Within DFT (PBEsol), the (010) surface plane of scotlandite (PbSO₃) (film 10.6 angstroms in thickness) is found to have a CBM depth below vacuum of 3.05 eV.
The (110) surface of zinc-blende AlP (F-43m) (7.7 Å film) was studied in r2SCAN+D3(BJ), where its CBM depth below vacuum equals 4.33 eV.
The (100) surface plane of tetragonal GeO₂ (film 11.1 angstroms in thickness) was studied in LAK, where its CBM depth below vacuum equals 5.95 eV.
A (100) surface slab of MgZn₂Te₃ (~11 Å slab cut parallel to {110} of the cubic parent structure, with Se occupying the outermost Te sites) was studied in HSE06 hybrid DFT, where its CBM depth below vacuum equals 3.50 eV.
An atomically thin sheet of ordered Mo₀.₂₅W₀.₇₅Te₂ was studied in DFT-LDA, where its CBM depth below vacuum equals 3.79 eV.
An atomically thin sheet of CdP₂SnS₆ (R3̄, rhombohedral) (1L) was studied in DFT-LDA, where its CBM depth below vacuum equals 3.95 eV.
An atomically thin sheet of CdTeMoO₆ (P4̄2₁m, tetragonal) (2L) was studied in HSE06@PBE, where its CBM depth below vacuum equals 4.44 eV.
Within DFT (PBEsol), the (11-20) surface of In2NAs (P3m1) (5.8 Å film) is found to have a CBM depth below vacuum of 4.63 eV.
Within r2SCAN meta-GGA, the (11-20) surface of CuPt-ordered Ga2AsSb (R3m) (10.6 Å film) is found to have a CBM depth below vacuum of 4.18 eV.
Within revPBE, the (001) surface plane of TiGe₂O₆ (C2, monoclinic) (film 5.8 angstroms in thickness) is found to have a CBM depth below vacuum of 4.62 eV.
Within DFT (PBEsol), the (112̄0) surface plane of CaCdF₄ (R3̄m, rhombohedral) (film 3.8 angstroms in thickness) is found to have a CBM depth below vacuum of 3.08 eV.
The (112̄0) surface plane of ordered SnSe₀.₅Te₀.₅ (R3̄m, rhombohedral) (film 4.3 angstroms in thickness) was studied in DFT (PBE), where its CBM depth below vacuum equals 3.67 eV.
The (010) surface plane of ordered Rb₀.₄K₀.₆Cl (C2/m, monoclinic) (film 10.7 angstroms in thickness) was studied in DFT (PBEsol), where its CBM depth below vacuum equals 1.20 eV.
The (101̄0) surface plane of InAlO₃ (P6₃/mmc, hexagonal) (film 8.5 angstroms in thickness) was studied in HSE06@PBE, where its CBM depth below vacuum equals 3.96 eV.
Within HSE06@PBE, the (112̄0) surface plane of BeZnSe₂ (P3m1, trigonal) (film 3.9 angstroms in thickness) is found to have a CBM depth below vacuum of 2.67 eV.
Within r2SCAN meta-GGA, the (101̄0) surface plane of wurtzite GeC (P6₃mc, hexagonal) (H-terminated 14.1 Å slab) is found to have a CBM depth below vacuum of 1.56 eV.
The (112̄0) surface plane of TiBi₂AlO₆ (R3̄, rhombohedral) (film 5.5 angstroms in thickness) was studied in r2SCAN meta-GGA, where its CBM depth below vacuum equals 3.53 eV.
Within PBE+D3, the (100) surface plane of orthorhombic MgSiN₂ (Pna2₁, orthorhombic) (film 5.3 angstroms in thickness) is found to have a CBM depth below vacuum of 2.16 eV.
Within DFT (PBEsol), a (110) surface slab of InAs (approx. thickness 9 Å, P instead of the outermost As) is found to have a CBM depth below vacuum of 4.24 eV.
The V(H)⁰ defect in a sheet of LiOH (calculated in a cell of 24 atoms) was studied in DFT (PBE) (remark: doubtful), where its CBM depth below vacuum equals 4.49 eV.
Within PBE0, an atomically thin sheet of SnSSe (P2/m, monoclinic) (5L) is found to have a CBM depth below vacuum of 4.85 eV.
An atomically thin sheet of Bi₂Sb₂SeTeS₄ was studied in DFT (PBE) (remark: doubtful), where its CBM depth below vacuum equals 4.73 eV.
Within r2SCAN meta-GGA, the (110) surface plane of ordered Ge₀.₂₅Si₀.₇₅ (Cmcm, orthorhombic) (H-terminated 19.0 Å slab) is found to have a CBM depth below vacuum of 3.80 eV.
Within rev-vdW-DF2, a sheet of GeBiSbTe4 (C2/m) (1 layer) is found to have a CBM depth below vacuum of 4.34 eV.
Within r2SCAN+rVV10, a sheet of TlI (Cmcm) (4 layers) is found to have a CBM depth below vacuum of 2.80 eV. Measurements on TlI (Cmcm) find an electron affinity of 3 eV.
Within DFT-LDA, the (010) surface of LaYO3 (P21/m) (7.6 Å film) is found to have a CBM depth below vacuum of 1.66 eV.
The (010) surface plane of BaSnS₂ (P2₁/c, monoclinic) (film 6.2 angstroms in thickness) was studied in r2SCAN meta-GGA, where its CBM depth below vacuum equals 1.62 eV.
A neutral F vacancy (site 4 of 4) in a sheet of BaPbSn2F8 (24-atom cell) was studied in DFT (PBEsol) (remark: doubtful), where its CBM depth below vacuum equals 2.13 eV.
The (110) surface plane of LaTaN₂O (Fmmm, orthorhombic) (film 11.2 angstroms in thickness) was studied in DFT (PBEsol), where its CBM depth below vacuum equals 3.62 eV.
Within MS2, the (112̄0) surface plane of LiGaSe₂ (R3m, rhombohedral) (film 6.1 angstroms in thickness) is found to have a CBM depth below vacuum of 4.25 eV.
An atomically thin sheet of Sb₂Te₃ (R3̄m, rhombohedral) (1L) was studied in LAK, where its CBM depth below vacuum equals 3.86 eV.
The (0001) surface plane of SrCd₂As₂ (P3̄m1, trigonal) (film 22.0 angstroms in thickness) was studied in revTPSS, where its CBM depth below vacuum equals 3.65 eV.